compound	space group	system	method	surface formation energy [J m-2]
Si3C	Pmn2_1	(100) face, 5.0 Å thick film	DFT-PBEsol	1.45